formula & space group & functional & theoretical band gap [eV] \\
\hline
KBrCl₂ & R3̄m & DFT (LDA) & 2.30 \\
CuTi₄Sc & P4/mmm & hybrid DFT (HSE06) & 0.00 \\